PBEsol run on perovskite-phase LaLuO3, (111) film at +2% biaxial strain, space group P21/c, pseudocubic axes a ≤ b ≤ c (remark: the same calculation in r2SCAN+rVV10 missed its lab check; r2SCAN+rVV10 missed a lab check of how strain shifts anatase's soft mode) finished: soft-mode frequency along the a axis = 127 cm-1, soft TO mode frequency for E ∥ b = 127 cm-1, c-axis soft-mode frequency = 84 cm-1, fraction of the a-axis ionic permittivity due to the soft mode = 0.19, soft-mode fraction of the ionic dielectric constant along b = 0.19, soft-mode fraction of the ionic dielectric constant along c = 0.39
r2SCAN+rVV10 run on Sr-doped rutile TiO2 with 1 Sr replacing Ti and 1 O vacancy per 12 formula units, lowest arrangement found, stress-free, space group P1, the ideal rutile cell's axes a ≤ b (remark: this method missed its lab check; the rutile cell is probably only metastable; the rutile cell is partly reconstructed; the rutile cell can't hold a distortion that may lower it; the cell is polar, so this may be a frozen ferroelectric's response; undoped rutile TiO2 comes out much too soft) finished: soft-mode frequency along the a axis = 81 cm-1, soft TO mode frequency for E ∥ b = 81 cm-1, c-axis soft-mode frequency = 88 cm-1, fraction of the a-axis ionic permittivity due to the soft mode = 0.13, soft-mode fraction of the ionic dielectric constant along b = 0.19, soft-mode fraction of the ionic dielectric constant along c = 0.16
r2SCAN+rVV10 run on RP-phase Ba4Hf3O10, (001) film at -2% biaxial strain, space group Cmce, the ideal Ruddlesden-Popper cell's axes a ≤ b (remark: this method missed its lab check; r2SCAN+rVV10 missed a lab check of how strain shifts anatase's soft mode) finished: soft-mode frequency along the a axis = 122 cm-1, soft TO mode frequency for E ∥ b = 122 cm-1, c-axis soft-mode frequency = 135 cm-1, fraction of the a-axis ionic permittivity due to the soft mode = 0.10, soft-mode fraction of the ionic dielectric constant along b = 0.10, soft-mode fraction of the ionic dielectric constant along c = 0.20
r2SCAN+rVV10 run on SrTiO3 (perovskite, 8 f.u. cell, 4 Ca in place of Sr, 4 Zr in place of Ti), one quasi-random cell, stress-free, space group P1, pseudocubic axes a ≤ b ≤ c (remark: this method missed its lab check; the perovskite cell's tilts and polarity may come from its cation order; the cell is polar, so this may be a frozen ferroelectric's response; omits the quantum motion that keeps real SrTiO3 non-polar) finished: soft-mode frequency along the a axis = 77 cm-1, soft TO mode frequency for E ∥ b = 105 cm-1, c-axis soft-mode frequency = 105 cm-1, fraction of the a-axis ionic permittivity due to the soft mode = 0.25, soft-mode fraction of the ionic dielectric constant along b = 0.10, soft-mode fraction of the ionic dielectric constant along c = 0.19